Simulation summary

tetragonal AlB3N4 (P-4m2) (under 12 GPa) was studied in DFT-LDA, where its calculated minimum direct band gap equals 3.457 eV.